Calculated properties

| Compound | Symmetry | Case | Theory | Remark | Ionisation energy [eV] |
|---|---|---|---|---|---|
| rhombohedral HgCdSeTe(11-20) surface | R3m | 6.7 Å film | PBE+D3 | - | 5.13 |
| indium gallium aluminum telluride (InGa2Al3Te6) | - | point defect Al_Ga[0] in a sheet, 36-atom cell | PBE | doubtful | 5.14 |